crystal  case  method  remark  lg θ<sub>eq</sub> for molecular adsorption at 400 °C, with no reactions considered
β-Si<sub>3</sub>N<sub>4</sub>(0001) with surface group densities of 6.0 nm⁻² (OH) and 6.0 nm⁻² (NH)  MoO2Cl2 adsorbed on a full inhibitor layer of bis(dimethylamino)dimethylsilane (bound by SiMe2(NMe2)2 + H* → SiC4H12N* + C2H7N; 2.0 per nm²), surface cell area 1.50 nm², p = 10 Pa  transition-state theory on rev-vdW-DF2//r2SCAN+rVV10  not checked against measurements; the slab has a lower form; with estimated vibrations  -10.5
wurtzite CoO(0001) with 5.7 bridging OH per nm² (a model of cobalt's native oxide)  MoCl5 adsorbed on a full inhibitor layer of aniline (bound by aniline + OH* → C6H6N* + H2O; 3.6 per nm²), 1.40 nm² cell, gas at 10 Pa  transition-state theory on optB88-vdW//r2SCAN+rVV10  not checked against measurements; it binds more strongly between the inhibitors; the adsorbed precursor is ionized, so this holds only at about one per cell; this method nearly closes the oxide's gap; with estimated vibrations  -0.1